DFT results

r2SCAN+U predicts that Cr<sub>2</sub>CdNdO<sub>8</sub> (I-4m2) has a total magnetization excluding 4f moments of 0.00 μB per formula unit.